Computed values

compound & symmetry & method & density of electronic states g(E) within roughly 0.4 eV on either side of the Fermi level [states/eV per atom] \\
\hline
Mo$_3$Ti$_4$HfSi$_8$ & Pmm2 & HSE06 & 0.379 \\